| Formula | Space group | Case | Functional | Remark | Result |
|---|---|---|---|---|---|
| AgGaSeTe | Cc | +2.4% isotropic strain within the (001) plane | DFT-PBE | doubtful: the gap is so narrow that the bands may be inverted | hole mass (harmonic mean over directions) 0.090 m_e |
| Hf₃S₅Te | - | two-dimensional (2D) nanosheet, biaxially strained in plane by +1.5% | DFT-PBEsol | - | electron affinity 4.9 eV |
| RhAgCuAl | F-43m | - | DFT-PBE | - | volume 15 Å³/atom |
| RuPdGe | P4/nmm | +3% isotropic strain within the (001) plane | PET-OMat-S (machine-learned potential) | - | energy relative to the unstrained cell 9.825 meV/atom; mean in-plane stress, positive in tension 2.814 GPa |